Calculations on the complex formed by a B dopant on a Ga site and interstitial N in wurtzite gallium(III) nitride in P6₃mc, no. 186 (charge +3, Cs symmetry, local vibrational mode: the 2nd highest of 13) with DFT-r2SCAN yield an isotope shift of the harmonic wavenumber (¹⁰B in place of ¹¹B at the defect's B) of 38.7 cm-1.